Computed values

- Sn₂KI₄Br [No. 140]: DD-RSH-CAM with spin-orbit coupling calculated DD-RSH-CAM minimum direct gap minus fundamental gap 0.04 eV
- Al₂InScO₆ [No. 146]: DD-RSH-CAM with spin-orbit coupling calculated DD-RSH-CAM minimum direct gap minus fundamental gap 0.09 eV
- BaSi5PN9 [Cm]: DD-RSH-CAM with spin-orbit coupling calculated DD-RSH-CAM minimum direct gap minus fundamental gap 0.26 eV
- Si3As2H6 [I213]: DD-RSH-CAM with spin-orbit coupling calculated DD-RSH-CAM minimum direct gap minus fundamental gap 0.05 eV
- La2Pt2O5 [P42/m]: DD-RSH-CAM with spin-orbit coupling calculated DD-RSH-CAM minimum direct gap minus fundamental gap 0.00 eV
- KSbF₅ [No. 1]: DD-RSH-CAM with spin-orbit coupling calculated DD-RSH-CAM minimum direct gap minus fundamental gap 0.06 eV
- As₂S₉ [No. 155]: DD-RSH-CAM with spin-orbit coupling calculated DD-RSH-CAM minimum direct gap minus fundamental gap 0.07 eV
- Cu3PSe2S2 [Pc]: DD-RSH-CAM with spin-orbit coupling calculated DD-RSH-CAM minimum direct gap minus fundamental gap 0.18 eV